## cluster of 4 In atoms on Ir(111), minimum-energy surface-parallel geometry
r2SCAN+rVV10 results
minimum intra-cluster In-In bond length: 3.08 angstrom
shortest adsorbate–Ir(surface) distance: 2.71 angstrom
cluster net charge from Bader analysis: 1.77 e
ms of the cluster (Hirshfeld, net): 0.0 Bohr magnetons
adhesion energy relative to the free cluster frozen in its supported geometry (positive = bound): 10.13 eV